Cu₂IO₆ (P2) by r2SCAN+rVV10 → volume 10.4 Å³ per atom
Cs₃Fe₂Cl₉ (P3̄m1) by r2SCAN+U+rVV10 fit to orders, mean field → mean-field Néel temperature by the fit to orders 218 K